According to PET-MAD-S 1.6 (machine-learned potential), a (010)-oriented surface of MgCN2 [#62] (8.1 Å thick film) has a surface energy per unit area of 0.8 J m-2. According to MACE-MPA-0 (machine-learned potential), a (110)-oriented surface of GaFeV [#107] (10.0 Å thick film) has a surface energy per unit area of 1.8 J m-2. According to DFT-HSE06, a (11-20)-oriented surface of YCaS2 [#194] (5.8 Å thick film) (remark: doubtful: it includes the strain energy of another functional's geometry) has a surface energy per unit area of 1.0 J m-2. At the DFT-HSE06 level, the (110) surface of Sc3AgIn2 [P4/mmm] (9.5 Å film) (remark: doubtful: it includes the strain energy of another functional's geometry) shows a surface energy per unit area of 1.1 J m-2. At the PET-OMat-S (machine-learned potential) level, a (11-20)-oriented surface of Ni3PtFe4 [#160] (6.4 Å thick film) shows a surface energy per unit area of 2.2 J m-2. At the optB88-vdW level, a (10-10)-oriented surface of CuAu5 [#189] (12.7 Å thick film) (remark: doubtful: it includes the strain energy of another functional's geometry) shows a surface energy per unit area of 1.2 J m-2. According to DFT-r2SCAN, a (10-11)-oriented surface of Sn4Pd3 [#166] (11.0 Å thick film) has a surface energy per unit area of 0.8 J m-2. At the MACE-MPA-0 (machine-learned potential) level, a (100)-oriented surface of TiZrGeSi3 [#5] (4.3 Å thick film) shows a surface energy per unit area of 1.3 J m-2.